Simulation summary

According to r2SCAN+rVV10, monoclinic NaH4PO8S in P2_1 has a frequency of the highest phonon mode of 3177 cm^-1, a frequency of the uppermost LO branch as q → 0 of 3177 cm^-1, a mean phonon frequency of 790 cm^-1, an equivalent Debye temperature for the first phonon frequency moment of 1516 K, a max. phononic bandgap width of 1435 cm^-1 and a zero-point energy of 146.9 meV atom⁻¹.